DFT results

formula & space group & case & theory & remark & result \\
\hline
AlB2-type vanadium diboride & - & Al dopant on a vanadium site (Al(V)), 1/8 substitution & r²SCAN & - & energy of substitution 2.54 eV \\
CaLa4Te5 & I4/mmm & - & PBEsol & - & mean atomic volume 32.3 Å³/atom \\
(11-20) La2Pt2SbP surface & P3m1 & 6.6 Å thick layer & PBEsol & doubtful: the gap is so narrow that the bands may be crossed or inverted & theoretical direct band gap 0.098 eV \\
calcium tungsten oxide & P2/c & - & v2-sregTM & - & theoretical max. energy gap near EF 3.590 eV; theoretical HOMO-LUMO gap 3.590 eV \\
Sr2Pt4Si3 & C2 & neutral interstitial He (He(i)), supercell size: 36 atoms, reference: pure elements & PBEsol & doubtful: the cell, or its vacuum, may be too small for this result & formation enthalpy 0.90 eV \\
TiMo3Se2Te6 & P3m1 & neutral Te vacancy (VTe) (site 3 of 6), 36 atoms per supercell & r2SCAN+rVV10 & - & DOS within ~0.4 eV of EF 0.327 states/eV per atom \\
MgTl2ZnF6 & Fm-3m & Cu dopant on a Zn site (CuZn), 1/4 substitution & r2SCAN+rVV10 & - & total spin moment per cell 1 μB; maximum spin magnetic moment on a single atom 0.805 μB \\
InBiS & C2/m & sheet, 2 layers & HSE06+D3 & - & energy of cleavage 0.25 J/m^2 \\
Co5NiAg2 & Cm & neutral Co vacancy (site 1 of 5), 24-atom cell, from the pure elements & PBEsol & - & formation enthalpy 1.08 eV \\
SrRuGe3 & I4mm & - & MACE-MPA-0 (machine-learned potential) & - & E_form -0.42 eV/atom \\
FeCoSi & P-62m & - & HSE06 & - & DOS within ~0.2 eV of EF 0.199 states/eV per atom; electron spin polarization in an energy window around EF -26.88 %; maximum spin magnetic moment on a single atom 2.750 μB \\
Ba3Sr2Pd & Immm & (100) surface, 8.7 Å film & HSE06 & - & theoretical bandgap energy 0.00 eV \\
(001) Ruddlesden-Popper Rb3Cd2Cl7 surface & - & 13.1 Å thick layer & r2SCAN+D4 & - & ionization potential 6.31 eV \\
BaAgTeF & P4/nmm & Li substituting for Ag, 1 in 8 & WC & - & theoretical max. energy gap near EF 1.651 eV; theoretical HOMO-LUMO gap 1.651 eV \\
palladium diselenide & Pa-3 & - & SevenNet-l3i5 (machine-learned potential) & - & E_form -0.25 eV/atom \\
Co2PtNi8 & C2/m & - & MACE-MPA-0 (machine-learned potential) & - & E_form -0.03 eV/atom \\